DFT results

According to ωB97M-V//ωB97X-D3(BJ), the gas-phase dissociation Ti(NCO)(NMe2)3⁺ → Ti(NCO)(NMe2)2 + NMe2⁺ (rearranged) (remark: not checked against measurements) has a dissociation energy at 0 K of 1.62 eV.